Calculated properties

Crystal & Symmetry & Theory & Remark & Density [g/cm³] & measured \\
\hline
Ti$_{5}$Nb$_{2}$ & C2/c, no. 15 & r2SCAN meta-GGA & - & 5.75 & - \\
Ca$_{2}$GaSi$_{3}$ & Fmmm, no. 69 & r2SCAN meta-GGA & - & 3.12 & - \\
In$_{2}$Te$_{3}$ & Cm, no. 8 & r2SCAN+rVV10 & elastically unstable & 6.14 & In2Te3 (sphalerite, F-43m): density = 5.8 g/cm³ (high-temperature form) \\
TlScP$_{2}$S$_{6}$ & Fdd2, no. 43 & r2SCAN+rVV10 & elastically unstable & 3.05 & - \\